First-principles data

Calculations on a Ge–Al defect pair (Ge(Y)–Al(Y)) in cubic Y2O3 (q = +1, Y sites with Y–O = 2.28 Å (×6) and Y–O = 2.25–2.33 Å (×6), respectively) with r²SCAN (remark: such values missed their lab check, which had only other elements) yield an Y 3d binding energy shift relative to defect-free bulk in the initial-state approximation (single atom 2.8 Å from the defect centre) of 0.40 eV, an Y 3d binding energy shift relative to defect-free bulk in the initial-state approximation (single atom 3.0 Å from the defect centre) of 0.44 eV, an Y 3d binding energy shift relative to defect-free bulk in the initial-state approximation (single atom 3.6 Å from the defect centre) of 0.46 eV, an Y 3d binding energy shift relative to defect-free bulk in the initial-state approximation (single atom 4.3 Å from the defect centre) of 0.43 eV, an initial-state Y 3d ΔBE referenced to the defect-free host (1 atom, distance to defect center 4.6 Å, algebraic minimum over 2 nonequivalent sites at that distance) of 0.22 eV and an Y 3d BE shift vs. defect-free bulk in the initial-state approximation (single atom 4.6 Å from the defect centre, higher-valued of 2 environments at this distance) of 0.29 eV.